DFT results

crystal & case & functional & remark & interatomic potential at 0.2 Å [eV] & interatomic potential at 0.25 Å [eV] & interatomic potential at 0.3 Å [eV] & interatomic potential at 0.35 Å [eV] & interatomic potential at 0.4 Å [eV] & interatomic potential at 0.45 Å [eV] \\
\hline
neutral Ar atom interacting with a neutral Cr atom in vacuum & lowest potential curve found, separated-atom asymptote set to zero & scalar-relativistic LDA & not checked against measurements & 8278.5 & 5242.1 & 3436.6 & 2340.3 & 1636.6 & 1175.8 \\